Calculations on the initial uptake of (ethylcyclopentadienyl)(pyrrolyl)ruthenium with no inhibitor on clean W(110) vs. amorphous SiO2 with 4.1 OH/nm² (precursor supplied at 10 Pa) with transition-state theory on optB88-vdW//r2SCAN+rVV10 (no better than guessing on published processes) (remark: r2SCAN+rVV10 missed its lab check on sticking probabilities; first steps on ideal surfaces, not a film's selectivity; one patch of a glass that a learned potential made; the limits are for a further step that takes 1 s or no time; the slab has a lower form; this approach missed its lab check on selectivity; uptake on SiO2 is rough; uptake on W(110) may be too high) yield a lower limit of log10 r_uptake(W(110)) − log10 r_uptake(SiO2) at 250 °C of 0.0 and an upper limit of the log10 uptake-rate ratio W(110)/SiO2 at 250 °C of 2.4.